Computed values

ZnCdSb2O7 [Imma] | GGA-PBEsol | mean electron mass 0.19 electron masses
Ge3Si3N8 [Pm], +0.75% biaxial strain in the (001) plane | revPBE | mean electron mass 0.43 electron masses
WMo3S7Te [P3m1] | PBE+D3(BJ) | mean electron mass 0.73 electron masses
ZrSi7C8 [P3m1] | GFN1-xTB (tight binding) | mean electron mass 2.46 electron masses
Pb2Sc2Se5 [P-3m1] | rev-vdW-DF2 (remark: doubtful: the gap is so narrow that the bands may be inverted) | mean electron mass 1.05 electron masses
CdSO4 [F-43m], at 1.5 GPa | GGA-PBEsol | mean electron mass 0.54 electron masses
Al2CS [R3m], -3.6% biaxial strain in the (0001) plane | GGA-PBEsol | mean electron mass 0.30 electron masses
ZrSSe, two-dimensional (2D) nanosheet, +1.5% biaxial strain in its plane | r²SCAN | mean electron mass 0.54 electron masses
TiSi2GeO8 [P-1], on the lattice of SnSi2GeO8 | mBJ (remark: doubtful) | mean electron mass 3.17 electron masses
RbInS2 [I-42d] | DFT-LDA | mean electron mass 0.29 electron masses
ordered Na0.5Li0.5NbO3 [R3] | GGA-PBEsol | mean electron mass 1.20 electron masses
CsPbBrCl2 perovskite [P4/mmm], -2% biaxial strain in the (100) plane | GLLB-SC | mean electron mass 0.24 electron masses
YGaAl2N4 [C2/m], +0.5% uniaxial strain along [100] | r²SCAN | mean electron mass 0.48 electron masses
Pb2CdCl6 [I4/mmm] | GGA-PBE | mean electron mass 0.36 electron masses
Cs2NaF3 [P-3m1] | GGA-PBEsol | mean electron mass 0.42 electron masses
MgZn2O3 [Imm2], -2% uniaxial strain along [010] | vdW-DF | mean electron mass 0.25 electron masses